At the r2SCAN+rVV10 level, the (0001) surface of Pt2Te3 [R-3m] shows an E<sub>vac</sub> − E<sub>F</sub> of 4.67 eV.
According to DFT (r2SCAN), the (101) surface of Mg5Cd6 [Cmmm] has an E<sub>vac</sub> − E<sub>F</sub> of 3.86 eV.
At the DFT (r2SCAN) level, the (111) surface of Th2Au3Al4Si2 [Cmmm] shows an E<sub>vac</sub> − E<sub>F</sub> of 3.87 eV.
According to DFT (r2SCAN), the (105) Ni<sub>4</sub>Sn surface [Imma] has an E<sub>vac</sub> − E<sub>F</sub> of 4.66 eV.
At the DFT (r2SCAN) level, the (010) CaAuSn surface [Imm2] shows an E<sub>vac</sub> − E<sub>F</sub> of 2.47 eV.
According to DFT (r2SCAN), the (110) NaAu<sub>4</sub>In<sub>2</sub> surface [I4/mcm] has an E<sub>vac</sub> − E<sub>F</sub> of 3.39 eV.
According to DFT (r2SCAN), the (120) HfZr<sub>5</sub>Si<sub>4</sub> surface [P4/m] has an E<sub>vac</sub> − E<sub>F</sub> of 3.70 eV.
According to DFT (r2SCAN), the (02-21) VCo<sub>2</sub>Ni surface [R-3m] has an E<sub>vac</sub> − E<sub>F</sub> of 4.67 eV.
At the DFT (r2SCAN) level, the (210) ZrAuIn surface [F-43m] shows an E<sub>vac</sub> − E<sub>F</sub> of 4.04 eV.
At the DFT (r2SCAN) level, the (012) Tb<sub>2</sub>Al surface [Pnma] shows an E<sub>vac</sub> − E<sub>F</sub> of 3.05 eV.
At the DFT (PBEsol) level, the (110) surface of half-Heusler MgPdSb [F-43m] shows an E<sub>vac</sub> − E<sub>F</sub> of 4.44 eV.
According to DFT (r2SCAN), the (110) YRu<sub>2</sub>SiC surface [Cmcm] has an E<sub>vac</sub> − E<sub>F</sub> of 3.22 eV.
At the DFT (r2SCAN) level, the (110) Nb<sub>8</sub>V surface [I4/mmm] shows an E<sub>vac</sub> − E<sub>F</sub> of 4.56 eV.
At the DFT (r2SCAN) level, the (100) surface of Fe7Ga [I4/mmm] shows an E<sub>vac</sub> − E<sub>F</sub> of 4.76 eV.
According to DFT (r2SCAN), the (110) Zr<sub>3</sub>Ga<sub>5</sub> surface [Cmcm] has an E<sub>vac</sub> − E<sub>F</sub> of 4.18 eV.
According to DFT (r2SCAN), the (114) Pd<sub>3</sub>Cu<sub>13</sub> surface [P4/mmm] has an E<sub>vac</sub> − E<sub>F</sub> of 4.83 eV.